First-principles data

hexagonal NbWS2Se2 (P-6m2) was studied in TPSS, where its density of states within about 0.4 eV of the Fermi level equals 0.397 states/eV per atom.
Within HSE06@PBE, a two-dimensional structure of monoclinic HfSSe (P2/m) (N = 2 layers) is found to have an ionization energy of 6.2 eV.
Within DFT-PBE, monoclinic MoTa3O8 (Cm) is found to have a density of states within about 0.4 eV of the Fermi level of 0.242 states/eV per atom and a spin polarisation near the Fermi level of -23.59 %.
Within DFT-PBEsol, a (010)-oriented orthorhombic HfWO4 surface (Cmmm) (thickness t = 13.9 Å) is found to have a work function of 3.7 eV.